Simulation summary

Si(100)-(2×1) with one OH and one H on each dimer (OH all on the same side of the row) and adsorbed ClF3, coverage 0.85 per nm², reacted: split into Cl (on Si) and 3 × F (on Si), 3 Cl-F bonds opened by rev-vdW-DF2//r²SCAN+rVV10 (remark: not checked against measurements; other products may be lower) -> reactive adsorption energy relative to the gas-phase molecule (negative = exothermic) -10.36 eV
BCl3 adsorbed on amorphous SiO2 with 4.1 Si-CH3 per nm², coverage 0.69 per nm², reacted: split into BCH3Cl2 (with CH3 from the surface, unbound) and Cl (on Si), 1 B-Cl bond opened by ωB97M-V//r²SCAN+rVV10 (remark: not checked against measurements; one small patch, and a learned potential made the glass; other products may be lower) -> reactive adsorption energy relative to the gas-phase molecule (negative = exothermic) -0.78 eV